First-principles data

| formula | symmetry | case | functional | remark | result | experimental value |
|---|---|---|---|---|---|---|
| LiMoOsAl intermetallic | F-43m | +2.4% biaxial strain in (001), no Poisson relaxation | MS0 | - | theoretical electronic band gap 0.00 eV | - |
| Zn4Cu intermetallic | I4/mmm | - | HSE06 | - | theoretical electronic band gap 0.00 eV | - |
| ordered Hg0.2Cd0.8S0.2Te0.8 | R3m | ε_biax = +0.8% in the (0001) plane | r²SCANh | - | theoretical electronic band gap 0.79 eV | - |
| Ag2ScBO4 | I-4 | - | vdW-DF3-opt2 | doubtful | hole eff. mass (directional harmonic avg.) 1.911 m0 | - |
| GaIn2SeTe2 | P-3m1 | ε_biax = +1.5% in the (11-20) plane | PBEsol | - | isotropically averaged Drude plasma energy 6.293 eV; ρ × λ (directional average) 12.13 10⁻¹⁶ Ω m²; energy difference ΔE with respect to the unstrained lattice 2.549 meV/atom; average in-plane stress (tensile positive) 1.193 GPa | - |
| Ti2TaMo3 | Cmm2 | - | WC | - | theoretical electronic band gap 0.00 eV | - |
| AgAuS2 | C2/m | - | LDA | - | mean density of states in a window of roughly ±0.2 eV centred on E_F 0.149 states/eV per atom | - |
| M-type LuTaO4 | C2/c | -2.4% biaxial strain in the (001) plane, other dimensions held | PBEsol | - | energy difference ΔE with respect to the unstrained lattice 17.27 meV/atom; average in-plane stress (tensile positive) -10.48 GPa | - |
| CMo3N3Ti | P3m1 | - | OFR2 | doubtful: it includes the strain energy of another functional's geometry | formation enthalpy -0.82 eV/atom | - |
| Zn5MgS6 | C2/m | - | HSE06 | - | theoretical min. direct gap 1.405 eV | - |
| N2O2S2Se | C2/c | pressurized to 1.5 GPa | PET-OMat-S+D3(BJ) (machine-learned potential) | - | mean atomic volume 15.4 Å^3/atom | - |
| 3R-InSe | - | - | HSE06+D3 | - | lattice parameter along the a axis 4.025 Å; lattice constant c 25.77 Å; density ρ 5.340 g/cm3; ⟨d_NN⟩ 2.639 Å; shortest Se–neighbor distance in the first coordination shell 2.639 Å; longest Se–neighbour distance in the first coordination sphere 2.640 Å | a = 4 Å (rhombohedral, X-ray diffraction), density 5.59 g/cm³ (rhombohedral) |
| Ga2S2Te | I41md | -1.5% axial strain in the [100] direction | PBEsol | - | mean atomic volume 25.0 Å^3/atom | - |
| ordered In0.5GaAl0.5NAs | Pm | - | PBEsol | - | mean atomic volume 17.2 Å^3/atom | - |
| GePdTe4 | P2/m | - | vdW-DF-cx | - | lowest ω_opt(Γ) (< 0 if imaginary) 66.62 1/cm | - |
| MoPt2-type Pt2V | Immm | ε_biax = -2.25% in the (010) plane | PET-OMAD-S (machine-learned potential) | - | lowest ω_opt(Γ) (< 0 if imaginary) 110.7 1/cm | - |
| Cs2CuAuBr6 | I4/mmm | - | r2SCAN | doubtful: two programs disagree under PBEsol | effective mass of electrons 0.33 m0 | - |
| Li2NaS7Se2 | Imm2 | - | PBEsol | doubtful: the cell and its end members may not have kept one structure | ΔE_mix vs. Imm2 NaLi2Se9 and Imm2 NaLi2S9 8.378 meV/atom | - |
| MgMoN2 | P63/mmc | +0.8% biaxial strain in the (11-20) plane | PBEsol | - | lowest ω_opt(Γ) (< 0 if imaginary) 117.6 1/cm; Tr(κ_L)/3 at 300 K 49.86 W/m-K; in-plane (⊥ c) lattice thermal conductivity at 300 K 61.98 W/m-K; phonon thermal conductivity along the c-axis at 300 K 25.62 W/m-K; Tr(κ_L)/3 at 300 K with zero isotopic mass variance 60.15 W/m-K | - |
| TaNbCu3Al3 intermetallic | P4mm | - | PBEsol | - | bulk modulus 147 GPa | - |
| LiAgTe | Cmme | - | rSCAN | - | effective mass of electrons 0.72 m0 | - |
| HfN2SeZr | C2/m | - | PET-OMat-S (machine-learned potential) | - | isotropic shear modulus μ (Hill approximation) 81.98 GPa; aggregate Young's modulus Y (VRH) 207.5 GPa; Γ-point frequency of the computational cell's topmost phonon branch 656.2 1/cm; ΔE_mix vs. P-3m1 Hf2N2Se and P-3m1 Zr2N2Se 0.286 meV/atom; VRH Poisson's ratio 0.266; longitudinal sound velocity v_l (polycrystalline) 5.604 km/s | - |
| As2O2Te | I4/mmm | - | PBEsol | - | formation enthalpy -0.47 eV/atom | - |
| alpha-CO | P213 | at 1 GPa | r²SCAN+D3(BJ)-ATM | - | mean atomic volume 17.7 Å^3/atom | - |